## orthorhombic Sc6Au5Ga(010) surface (#65), 14.3 Å film
r²SCAN results
remark: doubtful
average DOS within approximately ±0.2 eV of the Fermi level: 0.559 states/eV per atom

## orthorhombic FrPbBi (#44)
PET-MAD-S 1.6 (machine-learned potential) results
remark: doubtful: it relaxed to a cell whose proportions differ from the given one's by over 8%
cell volume per atom: 44.3 Å³/atom

## tetragonal YTi2Co3(110) surface (#123), 8.4 Å film
BEEF-vdW results
average DOS within approximately ±0.2 eV of the Fermi level: 0.952 states/eV per atom

## monoclinic HfNb2MoB4 (#12)
TASK results
average DOS within approximately ±0.4 eV of the Fermi level: 0.229 states/eV per atom